Simulation summary

RPBE-D3(0) on r²SCAN+rVV10 geometries run on atomic phosphorus (one atom) on freestanding 1L 1H-WS2 with one vacancy in the top S sublayer, from-above landing site finished: net spin moment = 1 μB
HSE06 run on a Si dangling bond (backed by two O and one Si) with B in place of the Si near the interface of SiO2 on Si(111), 1.4 Å into the amorphous SiO2 from interface 1 (remark: one site in one model; its depth differs with its charge) finished: net spin moment (charge state +2) = 0.00 μB, length of the B atom's shortest bond, to O (charge state +2) = 1.334 Å, intrinsic atomic orbital (IAO) charge of the B atom (charge state +2) = 0.76 e
r²SCAN+rVV10 run on single S atom on suspended graphene containing a 21.8° pentagon-heptagon tilt grain boundary, transition-state structure for through-plane transport (remark: bonds of the sheet break open) finished: net spin moment = 0.00 μB
HSE06 run on an adatom of Cl on the Se face on free-standing monolayer WSSe (Janus 2H) (remark: such sites, shapes and spins missed their lab check) finished: net spin moment (charge +1) = 0.0 μB, distance from the Cl atom to its nearest neighbour, Se (charge +1) = 2.16 Å, height of the Cl atom above the sheet's outer atomic plane (charge +1) = 1.98 Å, Bader charge of the Cl atom (charge +1) = -0.27 e, net spin moment (charge 0) = 1 μB, distance from the Cl atom to its nearest neighbour, Se (charge 0) = 2.59 Å